First-principles data

crystal  symmetry  system  theory  result
ZrTiNSe  R3m  -  DFT-PBEsol  density of states within about 0.2 eV of the Fermi level 0.562 states/eV per atom; mean Fermi velocity 4.078 10⁵ m/s; shear modulus (Hill average) 106.3 GPa; Young's modulus (Hill average) 264.6 GPa; elastic constant C11 293.1 GPa; elastic constant C12 85.89 GPa
Mn2N  P6_3/mmc  +2.4% equibiaxial strain in (0001)  DFT (LDA)  density of states within about 0.2 eV of the Fermi level 0.790 states/eV per atom